First-principles data

Q: What does PBEsol give for the (10-10) surface of MoCrC2 (space group P-3m1) (9.7 Å film) (remark: doubtful)?
A: The surface energy is 2.4 J/m2.